{"compound": "amorphous MgAl2O4", "system": "one Kr atom, at one cell's bottleneck, centred 0.8 Å from the nearest atom of the undisturbed glass, closest contact Kr to Al 2.43 Å", "method": "r2SCAN on r2SCAN+rVV10 geometries", "remark": "not checked against measurements; a learned potential made the glass; bonds of the glass change; a lower path may be missing", "activation energy for permeation, from the gas phase to the top of the easiest path through the glass [eV]": 6.15, "bottleneck energy of the easiest diffusion path through the glass, relative to the most stable site [eV]": 3.06}
{"compound": "a-SnO2", "system": "one Kr atom, at the bottleneck of one simulation cell, centered 1.55 Å from the nearest atom of the unperturbed glass, shortest guest–host contact Kr···O 2.51 Å", "method": "PBE0-D3(BJ) on r2SCAN+rVV10 geometries", "remark": "not checked against measurements; a learned potential made the glass; bonds of the glass change; what the saddle joins is unconfirmed; one of the path's saddles is unconfirmed, so the barrier may be too low; a lower path may be missing; the top is approximate, as no saddle converged", "activation energy for permeation, from the gas phase to the top of the easiest path through the glass [eV]": 6.44, "bottleneck energy of the easiest diffusion path through the glass, relative to the most stable site [eV]": 3.44}
{"compound": "a-Ta2O5", "system": "one He atom, at one cell's bottleneck, in a ring of 6 Ta and 6 O atoms, centred 1.73 Å from the nearest atom of the undisturbed glass, closest contact He to O 2.09 Å", "method": "PBE0-D3(BJ) on r2SCAN+rVV10 geometries", "remark": "not checked against measurements; a learned potential made the glass", "activation energy for permeation, from the gas phase to the top of the easiest path through the glass [eV]": 0.77, "bottleneck energy of the easiest diffusion path through the glass, relative to the most stable site [eV]": 0.78}
{"compound": "glassy SiO_x at x = 1.5 (Si44O66 structural model)", "system": "one Ar atom, at one cell's bottleneck, in a ring of 7 Si and 5 O atoms, centred 1.96 Å from the nearest atom of the undisturbed glass, closest contact Ar to O 2.54 Å", "method": "rev-vdW-DF2 on r2SCAN+rVV10 geometries", "remark": "not checked against measurements; the glass is a bond-switching model", "activation energy for permeation, from the gas phase to the top of the easiest path through the glass [eV]": 1.70, "bottleneck energy of the easiest diffusion path through the glass, relative to the most stable site [eV]": 1.93}
{"compound": "a-CaMgSi2O6", "system": "one triplet O2 molecule", "method": "rev-vdW-DF2 on r2SCAN+rVV10 geometries", "remark": "not checked against measurements; a learned potential made the glass; the search can miss sites where the gas takes an electron or reacts; in some cells a lower path may be missing, or what the saddle joins is unconfirmed, or one of the path's saddles is unconfirmed, so the barrier may be too low, or the top is approximate, as no saddle converged", "median permeation barrier over 5 cells (highest point on the lowest-barrier path through the glass, relative to the free gas) [eV]": 1.68, "energy barrier for diffusion along the easiest path through the glass (highest point minus lowest-energy site, median of 5 supercells) [eV]": 1.64}
{"compound": "a-TiSi2O6", "system": "one CO2 molecule", "method": "r2SCAN+rVV10", "remark": "not checked against measurements; a learned potential made the glass; for the intact gas, which may also react with the glass; in some cells counted from a lower form of the glass", "median permeation barrier over 5 cells (highest point on the lowest-barrier path through the glass, relative to the free gas) [eV]": 0.81, "activation energy for permeation with ZPE correction (peak of the most favourable route through the glass, measured from the free gas, median across 5 cells) [eV]": 0.86, "energy barrier for diffusion along the easiest path through the glass (highest point minus lowest-energy site, median of 5 supercells) [eV]": 1.42, "ZPE-corrected diffusion barrier (highest point on the lowest-barrier path through the glass, relative to the most stable site, median of 5 cells) [eV]": 1.45}
{"compound": "PSG with a cation fraction P/(P + Si) of 1/9 (model Si32P4O74)", "system": "one Cl2 molecule, at one cell's bottleneck, in a ring of 9 Si, 1 P and 10 O atoms, centred 2.17 Å from the nearest atom of the undisturbed glass, closest contact Cl to O 2.72 Å", "method": "rev-vdW-DF2 on r2SCAN+rVV10 geometries", "remark": "not checked against measurements; the glass is a bond-switching model", "activation energy for permeation, from the gas phase to the top of the easiest path through the glass [eV]": 1.21, "bottleneck energy of the easiest diffusion path through the glass, relative to the most stable site [eV]": 1.56}
{"compound": "a-WO3", "system": "one N2 molecule, at the bottleneck of one simulation cell, centered 3.34 Å from the nearest atom of the unperturbed glass, shortest guest–host contact N···O 3.12 Å", "method": "PBE0-D3(BJ) on r2SCAN+rVV10 geometries", "remark": "not checked against measurements; a learned potential made the glass; its cells are open ones, with large voids; the gas only turns or shifts at the saddle; the barrier is only a lower bound for its path; a lower path may be missing", "activation energy for permeation, from the gas phase to the top of the easiest path through the glass [eV]": -0.18, "bottleneck energy of the easiest diffusion path through the glass, relative to the most stable site [eV]": 0.19}